Simulation summary

Formula & Symmetry & measured & Method & ε_elec from r2SCAN \\
\hline
MgCd2S3 & Cmc21 & - & r2SCAN & 4.75 \\
GaMg2CuS4 & Pmn21, #31 & - & r2SCAN & 5.15 \\
HgMg3Te4 & I-42m, #121 & - & r2SCAN & 6.15 \\
Zn4MgSe5 & I-4, #82 & - & r2SCAN & 5.88 \\
lead zirconate (PbZrO3) & Amm2, #38 & PbZrO3 (Pbam): electronic permittivity = 4.8 & r2SCAN & 5.49 \\
LiLaC2N4 & P21/m, #11 & - & r2SCAN & 4.02 \\
AlGa2N3 & Imm2, #44 & - & r2SCAN & 5.01 \\
Mo2TeSe3 & P3m1 & - & r2SCAN & 14.20 \\
zinc-blende boron phosphide & F-43m, #216 & electronic permittivity = 7.8 (300 K) & r2SCAN & 8.74 \\
hafnium oxide (HfO2) & P42/nmc, #137 & HfO2 (phase not stated): electronic permittivity = 4 (refractive index squared) & r2SCAN & 4.73 \\
orthorhombic GaTmO3 & - & - & r2SCAN & 4.12 \\
InZn2AgTe4 & I-42m, #121 & - & r2SCAN & 8.74 \\
BaZnGeSe4 & Ama2 & - & r2SCAN & 5.50 \\
BiCd2O6As & Cmc21, #36 & - & r2SCAN & 4.16 \\
CdAg2SiSeS3 & Cm, #8 & - & r2SCAN & 6.16 \\
CsAgO & I4/mmm & - & r2SCAN & 3.67 \\